Simulation summary

[DFT (PBEsol)] La2CrNiO6 (R-3): D(E) averaged from about 0.2 eV below to about 0.2 eV above EF = 0.583 states/eV per atom, spin polarisation near the Fermi level = 99.94 %, maximum site-projected spin moment = 1.758 μ_B
[PW91] In2GaAs2Sb (I4mm, tetragonal) (remark: doubtful): D(E) averaged from about 0.2 eV below to about 0.2 eV above EF = 0.577 states/eV per atom
[DFT (PBE)] BiAlO3 (Pmm2, orthorhombic) (remark: doubtful): D(E) averaged from about 0.2 eV below to about 0.2 eV above EF = 0.103 states/eV per atom
[DFT (PBE)] MoIr3 (Pm-3m, cubic): D(E) averaged from about 0.2 eV below to about 0.2 eV above EF = 0.821 states/eV per atom, mean Fermi velocity ⟨vF⟩ = 4.499 10⁵ m/s
[DFT (PBE)] TaNb3Se6 (Pm, monoclinic), +2% biaxial strain in (001), no Poisson relaxation: D(E) averaged from about 0.2 eV below to about 0.2 eV above EF = 0.530 states/eV per atom, E(ε) − E(0) = 7.940 meV/atom, avg. in-plane stress (+ = tension) = 2.700 GPa
[DFT (PBEsol)] LaCo3Si2 (P6/mmm, hexagonal) (remark: doubtful): D(E) averaged from about 0.2 eV below to about 0.2 eV above EF = 0.427 states/eV per atom
[DFT-LDA] YCuCoP2 (I-4m2, tetragonal), -3% strain applied along the [001] axis: D(E) averaged from about 0.2 eV below to about 0.2 eV above EF = 0.348 states/eV per atom, E(ε) − E(0) = 7.649 meV/atom, tension-positive uniaxial stress = -5.927 GPa
[DFT-LDA] NaSr2CBr (P4mm, tetragonal), +1.5% strain along the [100] axis, no transverse cell relaxation: D(E) averaged from about 0.2 eV below to about 0.2 eV above EF = 0.346 states/eV per atom